{"formula": "CaLaNiFeO₆", "sg": "Pc", "xc": "r2SCAN+U", "DOS at the Fermi level [per eV per atom]": 0.035}
{"formula": "CaY₄", "sg": "I4/m", "xc": "r2SCAN meta-GGA", "DOS at the Fermi level [per eV per atom]": 0.88}
{"formula": "Ca₂NiCu", "sg": "R3m", "xc": "r2SCAN+rVV10", "DOS at the Fermi level [per eV per atom]": 0.68}
{"formula": "Y2Zn2Al", "sg": "Immm", "xc": "r2SCAN meta-GGA", "DOS at the Fermi level [per eV per atom]": 0.77}
{"formula": "Ca₃MgZn", "sg": "Pm3̄m", "xc": "r2SCAN meta-GGA", "DOS at the Fermi level [per eV per atom]": 0.86}
{"formula": "Mg₈Pt₂In", "sg": "C2/m", "xc": "r2SCAN meta-GGA", "DOS at the Fermi level [per eV per atom]": 0.31}
{"formula": "La₇Pd₃", "sg": "P6₃mc", "xc": "r2SCAN meta-GGA", "DOS at the Fermi level [per eV per atom]": 1.04}
{"formula": "Sc₂InS₄", "sg": "Fd3̄m", "xc": "r2SCAN meta-GGA", "DOS at the Fermi level [per eV per atom]": 0.43}